Simulation summary

Task: estimate the PBEsol result for orthorhombic Cs2CdPb (space group Cmcm) (remark: doubtful: the gap is so narrow that the bands may be inverted).
Answer: hole conductivity effective mass (directional harmonic mean) 0.444 m0

Task: estimate the BLYP result for the (100) surface plane of monoclinic Zn2Ga2Al3 (space group C2/m) (17.1-Å-thick slab) (remark: doubtful: it includes the strain energy of another functional's geometry).
Answer: specific surface energy 0.27 J/m^2